DFT results

formula	method	dTS(Mo-Cl), breaking bond [angstrom]	transition-state Al–Cl distance for the bond being formed [angstrom]	absolute value of the transition-state imaginary frequency, frozen slab [cm⁻¹]	net charge on the adsorbate at the saddle point (Bader partitioning) [e]	ZPE(TS) − ZPE(reactant state) [eV]
the reaction Al(CH3)2* + MoO2Cl2* → Al(CH3)2Cl* + MoO2Cl* on Mo(111)	rev-vdW-DF2	2.50	3.21	66	-2.15	0.01